Within DFT (PBE), Hf3Si3N8 (space group Pm) is found to have a formation energy of -1.15 eV per atom.
A nanosheet of Zr2S2SeTe was studied in r2SCAN+SOC, where its electron affinity equals 5.01 eV.
Al2B3N4Sb (space group Cm) was studied in PET-OMAD-S (machine-learned potential), where its formation energy equals -0.56 eV per atom.
CsRbSCl6 (space group P4/nmm) was studied in DFT (LDA), where its electron effective mass equals 0.56 electron masses.
Within MACE-MPA-0 (machine-learned potential), CdZnSn2Sb4 (space group Fmm2) is found to have an energy relative to the I-4 order of -3.101 meV/atom.
Within rev-vdW-DF2, orthorhombic germanium monotelluride is found to have a density of 6.152 g/cm³, a mean distance to the nearest neighbour of 2.908 Å, a lattice constant a of 11.99 Å, a lattice constant b of 4.228 Å, a lattice constant c of 4.263 Å and a mean distance from the Te site to its 3 nearest neighbours of 2.920 Å. Experimentally, GeTe (rhombohedral, low-temperature, R3m) has a density of 6.29 g/cm³ (x-ray density).
MgCdZnO3 (space group P3m1) (+0.5% biaxial strain in the (0001) plane) was studied in DFT (PBEsol), where its strain normal to the (0001) plane equals -0.549 %.
CaMgCo2Al8 (space group Cmmm) (+2% biaxial strain parallel to (001), zero out-of-plane strain) was studied in DFT (PBE), where its mean distance to the nearest neighbour equals 2.552 Å, its shortest distance from Co to its first shell of neighbours equals 2.316 Å and its longest distance from Co to its first shell of neighbours equals 2.549 Å.
HfTiTaN3 (space group P3m1) was studied in WC, where its density of states within about 0.2 eV of the Fermi level equals 0.375 states/eV per atom.
Mn2SSe (space group R-3m) (FM) was studied in DFT (r2SCAN), where its density of states within about 0.4 eV of the Fermi level equals 0.229 states/eV per atom, its spin polarisation near the Fermi level equals 17.19 % and its largest spin moment on one atom equals 4.366 μB.
Within PW91, AuCuSn2 (space group R-3) is found to have a bulk modulus of 74 GPa.
cubic perovskite lanthanum aluminum oxide (+3% axial strain along [001] at fixed cross-section) was studied in WC, where its energy relative to the unstrained cell equals 9.921 meV/atom and its uniaxial stress, positive in tension equals 9.481 GPa.